When tetragonal Pd3Pt (space group I4/mmm) is calculated with r2SCAN meta-GGA, the saturation magnetization is 0.35 T and the spin polarisation P(EF) is -56 %.
When tetragonal BaCa2LaRu (space group P4/mmm) is calculated with r2SCAN meta-GGA, the saturation magnetization is 0.067 T and the spin polarisation P(EF) is -27 %.